DFT results

| Compound | Case | Functional | Remark | Result |
|---|---|---|---|---|
| Rh(CH2CHCH2)(CO)2/purge/SiH4/purge sequence for thermal RhSi ALD on MnP-structured RhSi(011) with Si termination (cell axes b < a < c) | doses: 10 Pa for 2 s then 100 Pa for 10 s, with 5 s purges | a mean-field microkinetic model on rev-vdW-DF2 (worse than guessing on published processes) | this model missed its lab check; growth from the precursor alone may be false; the model has no sink for the precursor's carbon, so any that stays limits growth; self-limited growth | net Rh growth per cycle (300 °C) 11 atoms/nm²; net Si growth per cycle (300 °C) 15 atoms/nm² |
| thermal ALD of Rh on Rh(111) from Rh(CH2CHCHCH2)Cp, then NH3, then H2 | doses: 10 Pa for 2 s then 100 Pa for 10 s then 100 Pa for 10 s, with 5 s purges | a mean-field microkinetic model on optB88-vdW//rev-vdW-DF2 (worse than guessing on published processes) | this model missed its lab check; the precursor already loosens a ligand as it lands; the model has no sink for the precursor's carbon, so any that stays limits growth; no growth of Rh; that may be false, as this functional puts deposition too far uphill | net Rh growth per cycle (100 °C) 0.10 atoms/nm² |